First-principles data

## Ni20Al3B6 (Fm-3m)
DFT-r2SCAN results
density: 7.84 g/cm³
energy above competing phases: -18 meV/atom
cohesive energy: 5.26 eV/atom
states at Fermi level: 0.44 per eV per atom

## Sc4SnS2 (R-3m)
DFT-r2SCAN results
density: 4.16 g/cm³
energy above competing phases: 144 meV/atom
cohesive energy: 4.97 eV/atom
states at Fermi level: 0.57 per eV per atom

## AcPt2Zn4 (P4_2/mnm)
DFT-r2SCAN results
density: 11.44 g/cm³
energy above competing phases: -34 meV/atom
cohesive energy: 3.69 eV/atom
states at Fermi level: 0.39 per eV per atom

## TiNb4C4 (I4/m)
OFR2 results
density: 7.05 g/cm³
states at Fermi level: 0.46 per eV per atom